Calculated properties

According to AM05, the (010) surface plane of monoclinic InAgMg2S4 (Cm) (thickness t = 10.1 Å) has a computed minimum direct energy gap of 1.397 eV. At the r²SCAN+rVV10 level, Sc substituting for Ti in TiRhAs (Pnma) (1 in 8) (remark: doubtful: it includes the strain energy of another functional's geometry) shows a substitution energy E_sub of -0.7 eV. At the PBEsol level, a (10-10)-cut slab of SnInPd4Ca2 (about 8 Å thick, with magnesium in place of the outermost calcium) shows an average nearest-neighbor distance of 2.632 Å, a thickness between the outermost atoms of 6.241 Å and a nearest-neighbour separation between a substitutional atom and the host film of 2.573 Å. At the vdW-DF2 level, an I(Te) center in tetragonal GaSiTe4 (I-4) (sublattice concentration 1/20) shows a DOS within ~0.4 eV of EF of 0.608 states/eV per atom.